PaB4 (protactinium boride) (P4/mbm) by r2SCAN → formation energy from the elements -0.64 eV per atom